Calculated properties

C in place of Si at the CoSi(001) (B20)/TaN(0001) (WC-type, Ta-terminated) coincidence interface, substituting on the most compressed Si site, one solute atom per 1.54 nm², matched at 8:21 surface cells, rotated by 0°, TaN strained by -0.5% and -1.5% | r2SCAN (remark: not checked against measurements; an idealized interface, with no sites tried inside the TaN; r2SCAN probably overstates its magnetism; may not be fully relaxed; the host has moments that may be an artifact; the interface was relaxed in a higher electronic state) | segregation energy from a substitutional site in bulk CoSi (negative if bound): -0.97 eV
Cu substituted on the Si site in the B20 CoSi(001)/O-terminated low-quartz SiO₂(0001) coincidence interface, substituting for Si 1.2 Å from the interface plane, one solute atom per 1.54 nm², matched at 8:7 surface cells, rotated by 0°, SiO2 strained by 2.9% and 1.8% | r2SCAN (remark: not checked against measurements; an idealized interface, with no sites tried inside the SiO2; the partner has distorted; r2SCAN probably overstates its magnetism; the host has moments that may be an artifact; the interface was relaxed in a higher electronic state) | segregation energy from a substitutional site in bulk CoSi (negative if bound): -0.81 eV
Si replacing Co at the coincidence heterointerface of CoSi(001) in the B20 structure and the N-terminated (111) face of TiN, substituting on the most open Co site, one antisite atom per 1.15 nm², matched at 6:15 surface cells, rotated by 0°, TiN strained by 1.5% and -2.4% | r2SCAN (remark: not checked against measurements; an idealized interface, with no sites tried inside the TiN; r2SCAN probably overstates its magnetism; may not be fully relaxed; the host has moments that may be an artifact; the interface was relaxed in a higher electronic state) | segregation energy from a substitutional site in bulk CoSi (negative if bound): -2.48 eV
chlorine substituting for cobalt at the coincidence interface of B20-structure CoSi(001) with titanium (0001), one solute atom per 1.15 nm², matched at 6:15 surface cells, rotated by 0°, Ti strained by 3.4% and -0.5% | PBEsol (remark: not checked against measurements; an idealized interface, with no sites tried inside the Ti; the partner has distorted; a lower, rearranged form isn't counted; the interface was relaxed in a higher electronic state; the solute relaxes over 1 Å off that site) | segregation energy from a substitutional site in bulk CoSi (negative if bound) (most stable site): -5.60 eV